We ran HSE06 on CrPt (P4/mmm, no. 123) and found that its density of states within about 0.4 eV of the Fermi energy is 0.607 states/eV per atom, its spin polarisation in the vicinity of the Fermi level is 34.03 % and its largest atomic spin magnetic moment is 3.103 Bohr magnetons. Experiment gives CrPt (CuAu (L1_0) type, P4/mmm) an ordered moment of 2.24 μB (for Cr, 298 K, neutron diffraction).